DFT results

SevenNet-l3i5 (machine-learned potential) gives a neutral N self-interstitial in ordered Hf0.5Zr0.5N [P-3m1] (32-site supercell, all Δμ = 0 relative to the elemental phases) an E_form of 2.39 eV.
PBEsol predicts that a neutral vacancy on the Al sublattice (site 2 of 3) in HfAl3 [C2/m] (supercell size: 32 atoms, chemical potential limit: Hf-rich) has an E_form of 1.37 eV.
SevenNet-0 (machine-learned potential) gives a neutral vacancy on the Te sublattice (site 3 of 6) in ordered Hg0.5Zn0.5Te [P3m1] (36-site supercell, all Δμ = 0 relative to the elemental phases) an E_form of 1.35 eV.
MACE-MPA-0+D3(BJ) (machine-learned potential) predicts that a neutral La vacancy in LaTaO4 [Cmc21] (24-atom cell, from the pure elements) has an E_form of 12.27 eV.
r2SCAN+D3(BJ) gives a neutral vacancy on the O sublattice (next to 1 Nb) in KNbO3 [P4mm] (30-site supercell, all Δμ = 0 relative to the elemental phases) (remark: doubtful: it includes the strain energy of another functional's geometry) an E_form of 6.12 eV.
PBEsol gives a neutral Te vacancy (site 6 of 6) in MgMnTe2 [P3m1] (36-atom cell, from the pure elements) an E_form of 3.57 eV.
PET-OMat-S+D3(BJ) (machine-learned potential) gives a neutral Mg vacancy (site 1 of 2) in Mg3ZnO4 [C2/m] (32-atom cell, from the pure elements) an E_form of 7.84 eV.
PET-OMAD-S (machine-learned potential) predicts that a neutral vacancy on the Pb sublattice in SnPb3Se4 [Pm-3m] (32-site supercell, all Δμ = 0 relative to the elemental phases) has an E_form of 1.53 eV.